DFT results

formula; space group; functional; remark; total energy with respect to the P-3m1 configuration with 33% unlike-atom pairs [meV/atom]
TaHfVC3; P3m1; r2SCAN; doubtful: it includes the strain energy of another functional's geometry; -1.651